DFT results

## L10 NiPt in P4/mmm, (101) surface, 8.7 Å film
r2SCAN results
remark: doubtful
work function: 4.99 eV

## InAlO<sub>3</sub> in P6<sub>3</sub>/mmc, (10-10) face, 5.6 Å film
PBEsol results
ionization energy: 6.07 eV

## dimagnesium silicate (Mg<sub>2</sub>SiO<sub>4</sub>) in P-3m1, N<sub>O</sub> defect (site 2 of 2), 1 in 24
r2SCAN results
remark: doubtful: it includes the strain energy of another functional's geometry
substitution energy: 5.53 eV

## Ni<sub>2</sub>AgTe<sub>4</sub> in Fd-3m
LAK results
density of states within about 0.4 eV of the Fermi level: 0.581 states/eV per atom

## ZrTi<sub>3</sub>S<sub>6</sub>O<sub>2</sub> in Amm2
MACE-MPA-0+D3(BJ) (machine-learned potential) results
formation energy: -1.76 eV/atom

## AgP<sub>2</sub>SbSe<sub>6</sub> in C2, freestanding sheet, 2 layers
r2SCAN+rVV10 results
calculated smallest direct gap: 1.678 eV

## TaMoS4 in Pmmn, sheet, 1 layer
r2SCAN+rVV10 results
work function: 6.11 eV

## Mn2Co4GaSi in R-3m, neutral Mn-on-Si antisite, 32-atom cell, from the pure elements
PBEsol results
formation energy: 2.15 eV

## Hg, (001) film, about 8 Å thick, with In for the outermost Hg
PBE results
mean distance to the nearest neighbour: 3.182 Å
height between the outermost atoms: 5.143 Å
distance from a replaced site to the nearest atom of the rest of the film: 3.182 Å

## titanium orthosilicate (TiSiO<sub>4</sub>) in Cmmm, (010) face, 9.5 Å film
PBE results
electron affinity: 6.74 eV

## rutile VO2 in P42/mnm
PBE results
density of states within about 0.2 eV of the Fermi level: 0.513 states/eV per atom
spin polarisation near the Fermi level: 96.60 %
largest spin moment on one atom: 1.051 μB

## PtPI in P3m1, freestanding sheet, 1 layer
PBE+D3(BJ) results
remark: doubtful
electron affinity: 3.82 eV

## Cu<sub>3</sub>Ga in P6<sub>3</sub>/mmc
revPBE+D3(BJ) results
remark: doubtful: it includes the strain energy of another functional's geometry
formation energy: -0.11 eV/atom

## Sc5Si3 in P63/mcm, neutral Si vacancy, 32-atom cell
PBEsol results
density of states within about 0.4 eV of the Fermi level: 0.784 states/eV per atom

## powellite (calcium molybdenum oxide), (001) face, 11.6 Å film
MS2 results
remark: doubtful: it includes the strain energy of another functional's geometry
surface energy: 0.51 J/m2

## Y2ZnSe4 in Fd-3m, Zr substituting for Y, 25% Zr
r2SCAN results
remark: doubtful: the moment doesn't fit the electron count, so bands are partly filled on this k-mesh
net spin moment of the cell: 0.531 μB
largest spin moment on one atom: 0.281 μB